1. ScVAsPO8 in Cm: r²SCAN net spin moment 0.17 μB/atom
2. Al₃Cr₂ in P4₁32, (0 0 1) slab, film 12.9 angstroms in thickness: r²SCAN (remark: doubtful) net spin moment 0.01 μB/atom